DFT results

crystal	space group	case	theory	remark	result
Cu2In2B	Immm	-	PET-MAD-S 1.6 (machine-learned potential)	-	formation energy 0.37 eV/atom
Pb6MgSe7	I4/mmm	-	r²SCAN	-	density 7.568 g/cm³; mean distance to the nearest neighbour 2.909 Å; lattice constant a 4.333 Å; lattice constant c 42.55 Å; mean distance from the Mg site to its 6 nearest neighbours 2.939 Å
TlAlSSe	Pm	-	HISS	-	calculated smallest direct gap 1.135 eV
Mg3ZnO4	Pm-3m	+2% biaxial strain parallel to (001)	PBEsol+U	-	calculated smallest direct gap 3.223 eV
AgAl4	R-3m	-	HSE06	-	lowest optical phonon at the zone centre (negative if imaginary) 72.84 cm⁻¹
AgTlGeF6	P312	-1.5% biaxial strain parallel to (0001)	PBEsol	-	volume 17.8 Å³/atom
Pt5Cu	Cmmm	-	HSE06	-	density of states within about 0.2 eV of the Fermi level 0.585 states/eV per atom
BaAuAs2	Cmcm	-	MVS	-	density of states within about 0.2 eV of the Fermi level 0.305 states/eV per atom
Cu2HgTiSSe3	Cm	shear strain of +4.5% between the [001] and [010] directions	PBEsol	without LO-TO splitting	highest zone-center phonon 393 cm-1
LiSc2NbO6	R3	-	MACE-MPA-0 (machine-learned potential)	-	elastic constant C44 50.59 GPa; Poisson's ratio (Hill average) 0.239; longitudinal speed of sound in a polycrystal 6.554 km/s; transverse speed of sound in a polycrystal 3.839 km/s; elastic Debye temperature 553.3 K
Zr2Mo2CN	P2/m	-	LDA	-	density of states within about 0.2 eV of the Fermi level 0.442 states/eV per atom
PtZn3	P6_3/mmc	-	HSE12s	without LO-TO splitting	highest zone-center phonon 208 cm-1